When Zn2SSe in P3m1 (biaxially strained by -4.5% in the (0001) plane) is calculated with DFT (PBE) (remark: doubtful), the ε(0) is 9.3. When BaTiO3 (R3m) is measured, the static permittivity is 500 (trigonal perovskite, 173 to 203 K, approximate, below 100 MHz). We ran DFT (PBE) on rhombohedral barium titanate in R3m and found that its ε(0) is 31.5. Experiment gives MgO (Fm-3m) a static permittivity of 9.6 (298 K, dc). When rock-salt magnesium oxide is calculated with DFT (PBE), the ε(0) is 10.7. We ran DFT (PBE) on MgZnO2 in P3m1 (biaxially strained by +2.4% in the (0001) plane) and found that its ε(0) is 8.4. When SrCa3F8 in Pm-3m (+3% uniaxial strain along [111]) is calculated with DFT (PBEsol), the ε(0) is 8.3. We ran DFT (PBEsol) on Li9P2N in R-3m and found that its ε(0) is 11.1. When Y2InN3 in P-3m1 is calculated with DFT (PBE) (remark: doubtful), the ε(0) is 47.0. We ran DFT (PBEsol) on Sr2H2ClBr in P4mm (at 4 GPa) and found that its ε(0) is 8.1. In experiments on PbF2 (phase not stated), the static permittivity is 29.3. When PbF2 (lead fluoride) in P42/mnm is calculated with DFT (PBEsol), the ε(0) is 16.8. We ran DFT (PBE) on GeSi5C6 in P3m1 and found that its ε(0) is 10.6. Experimentally, HfS2 (P-3m1) has a static permittivity of 20.5 (CdI2 type, in the basal plane, 298 K, infrared reflectance). When 1T-HfS2 in P-3m1 is calculated with PBE+D3(BJ), the ε(0) is 30.4. In the lab, TiO2 (phase not stated) shows a static permittivity of 90 (ceramic, at 1 MHz). We ran DFT (PBE) on TiO2 in P3121 and found that its ε(0) is 8.5. We ran DFT (PBEsol) on Al2PAs in R3m (biaxially strained by -1.2% in the (0001) plane) and found that its ε(0) is 10.9. When Cu2InGaO4 in P-3m1 is calculated with DFT (PBEsol) (remark: doubtful), the ε(0) is 10.1. Experiment gives unstrained GaN (P63mc) a static permittivity of 9 (300 K). When wurtzite GaN in P63mc (+0.8% biaxial strain in the (11-20) plane) is calculated with DFT (PBEsol), the ε(0) is 10.6. We ran DFT (PBEsol) on SnSiO4 in I-4 (+1% biaxial strain in the (110) plane, other dimensions held) and found that its ε(0) is 5.0. When unstrained SiC (4H, P63mc) is measured, the static permittivity is 9.7 (300 K). When 4H-silicon carbide (uniaxial [1-100] strain of +2.4%) is calculated with DFT (PBEsol), the ε(0) is 10.8. We ran DFT (PBEsol) on chalcopyrite magnesium silicon phosphide (uniaxial [001] strain of -0.8%) (remark: doubtful) and found that its ε(0) is 11.4. We ran DFT (PBEsol) on MgBeO2 in P3m1 (+0.5% uniaxial strain along [1-100]) and found that its ε(0) is 10.7. When Al4As3Sb in Cm (+1.5% biaxial strain in the (010) plane) is calculated with DFT (PBEsol) (remark: doubtful), the ε(0) is 12.5. We ran DFT (PBEsol) on HfNF in F-43m and found that its ε(0) is 29.6. When Li2TiWO6 in R3 is calculated with DFT (PBEsol), the ε(0) is 21.8. In the lab, NaCl (Fm-3m) shows a static permittivity of 5.62 (static). We ran PBE+D3(BJ) on rock-salt sodium chloride in Fm-3m and found that its ε(0) is 5.6. As measured, GaP (zincblende, F-43m) has a static permittivity of 11.1 (300 K). When 2H-gallium phosphide is calculated with DFT (PBEsol) (remark: doubtful), the ε(0) is 12.3.